crystal  symmetry  case  functional  remark  result  expt.
Rb4AuBr3  Cmmm  neutral Au-on-Br antisite (site 2 of 2), 32-atom cell  HISS  -  calculated widest band gap in the vicinity of the Fermi level 3.839 eV; calculated HOMO-LUMO gap 3.839 eV  -
AlP3  -  (10-11)-oriented slab, ~10 Å thick  DFT (LDA)  -  CBM depth below vacuum 4.26 eV  -
tetragonal BaGaAlSe4  P4/nbm  -  PBEsol+D3  doubtful: it includes the strain energy of another functional's geometry  heat of formation -1.17 eV atom⁻¹  -
hexagonal TaCu2  P6/mmm  -  PET-OMat-S (machine-learned potential)  -  V/N 13.8 Å3/atom  -
monoclinic RhNbSe2Te2  Pm  Cl_Se defect (next to 2 Nb and 1 Rh), on 1 of 8 sublattice sites  DFT-r2SCAN  -  density of states N(E) averaged over approximately E_F ± 0.4 eV 0.268 states/eV per atom  -
orthorhombic CaF2  Pnma  -  mBJ  -  calculated widest band gap in the vicinity of the Fermi level 9.525 eV; calculated HOMO-LUMO gap 9.525 eV  CaF2 (Fm-3m): band gap 11.92 eV
orthorhombic Sr2ZnAsBi  Cmc21  -  DFT-r2SCAN  -  hole eff. mass (directional harmonic avg.) 0.149 m₀  -
orthorhombic KTlCu2Cl4  I222  -  PET-OMat-S (machine-learned potential)  -  heat of formation -1.11 eV atom⁻¹  -
cubic MoCu3Se4  P-43m  neutral Cu_Se defect, 32-atom host supercell  DFT-HSE06  -  density of states N(E) averaged over approximately E_F ± 0.4 eV 0.423 states/eV per atom  -
monoclinic Mg2CdZnTe4  Cm  -  MACE-MPA-0 (machine-learned potential)  -  V/N 34.0 Å3/atom  -
hexagonal Ba5Al6  P-6m2  neutral Al_Ba defect (14-fold site), 33-atom host supercell  DFT-r2SCAN  -  mean radial shift ⟨Δr⟩ of the defect's first neighbours (negative if inward) -0.135 Å; displacement d_max of the most displaced host atom 0.578 Å  -
hexagonal MgSc2B6  P6/mmm  (10-10) surface, slab thickness = 4.7 Å  mBEEF  -  work function 4.34 eV  -
InAl5P3As3  P3m1  neutral P-on-As antisite (site 1 of 3), 36-atom cell, from the pure elements  DFT-r2SCAN  -  formation energy -0.22 eV  -
orthorhombic GaAlBAs3  Imm2  -  DFT-r2SCAN  -  V/N 19.6 Å3/atom  -
α-NiMoO4  C2/m  Fe_Ni defect (site 2 of 2), on 1 of 4 sublattice sites  OFR2  doubtful: it includes the strain energy of another functional's geometry  substitution energy -0.37 eV  -
orthorhombic NiAu5Cu6  Cmmm  (010) surface, slab thickness = 11.7 Å  r²SCAN+rVV10  -  work function 4.87 eV  -